First-principles data

At the HSE06 level, C on Si's site next to Si on C's site in 4H-SiC (P63mc) (4H polytype, charge +1, spin 1/2, on the hexagonal site of C and the quasi-cubic site of Si, about Cs symmetry, nucleus: C with 4 Si at 1.87 to 1.91 Å, 3.11 Å from the atom with the most spin, mean of 2 alike) shows a ¹³C Fermi contact term a of 18.7 MHz, an anisotropic ¹³C HFC A_aniso (A∥ = A_iso + 2A_aniso) of 12.5 MHz, a net spin within the atom's Voronoi cell of 0.113 electrons, a PAW-sphere s spin population of the atom of 0.005 electrons and an integrated p spin density inside the atomic PAW sphere of 0.068 electrons.